{"formula": "PbK₄O₃", "sg": "P2₁", "xc": "hybrid DFT (HSE06)", "calculated energy band gap [eV]": 3.45}
{"formula": "BiAgTe₂", "sg": "P6₃mc", "xc": "r2SCAN+rVV10", "volumetric mass density [g/cm^3]": 8.13, "energy above the lowest-energy combination of other phases [meV/atom]": 19, "crystal binding energy relative to isolated atoms [eV/atom]": 2.86, "expt.": "BiAgTe2 (room-temperature phase, hexagonal): density 8.3 g/cm³ (298 K, not thermodynamically stable, X-ray)"}
{"formula": "ZrRu₂Si", "sg": "Fm3̄m", "xc": "hybrid DFT (HSE06)", "calculated min. direct gap [eV]": 1.02}
{"formula": "Ta2ZnAl3", "sg": "R-3m", "xc": "DFT (r2SCAN)", "E_form [eV/atom]": -0.32}
{"formula": "Mn₂OIBr", "sg": "I4mm", "xc": "DFT (r2SCAN)", "total magnetic moment per atom [μB/atom]": 0.00}
{"formula": "Fe₂CaO₄", "sg": "P1̄", "xc": "r2SCAN+U", "total magnetic moment per atom [μB/atom]": 0.00}
{"formula": "Cs4KBr5", "sg": "P4/mmm", "xc": "r2SCAN+rVV10", "atomic volume [Å3/atom]": 37.1}
{"formula": "AgYSe₂", "sg": "I4₁md", "xc": "HSEsol", "calculated min. direct gap [eV]": 2.47, "volumetric mass density [g/cm^3]": 6.15, "energy above the lowest-energy combination of other phases [meV/atom]": 47, "expt.": "AgYSe2 (orthorhombic, AgErSe2 type, P212121): density 5.79 g/cm³ (X-ray density)"}
{"formula": "antifluorite Na₂S", "xc": "r2SCAN+rVV10", "volumetric mass density [g/cm^3]": 1.90, "energy above the lowest-energy combination of other phases [meV/atom]": -598, "crystal binding energy relative to isolated atoms [eV/atom]": 3.05, "expt.": "density 1.856 g/cm³ (cubic, 287 K), cohesive energy 204.7 kcal/mol, or 2.959 eV per atom (experimental atomization energy per formula unit)"}
{"formula": "Ga₄SiSe₂", "sg": "R3m", "xc": "DFT-PBE", "E_form [eV/atom]": -0.21}
{"formula": "Bi₂ZnSr₂", "sg": "Pmmn", "xc": "r2SCAN+rVV10", "atomic volume [Å3/atom]": 33.2}
{"formula": "V₂O₅P", "sg": "Fddd", "xc": "DFT-PBE", "volumetric mass density [g/cm^3]": 3.89, "energy above the lowest-energy combination of other phases [meV/atom]": 33, "crystal binding energy relative to isolated atoms [eV/atom]": 5.89, "Fermi-level density of states [per eV per atom]": 0.71}